First-principles data

bulk Janus 3R-MoSSe, +1% biaxial strain in the (0001) plane | PBE+D3(BJ) | min. optical phonon freq. at Γ (imag. as negative): 205.1 cm-1 | average high-frequency dielectric constant: 14.24 | n∞ (orientational average): 3.773
hexagonal ScNbFe4 (P-6m2) | PET-OMat-S (machine-learned potential) | min. optical phonon freq. at Γ (imag. as negative): 92.35 cm-1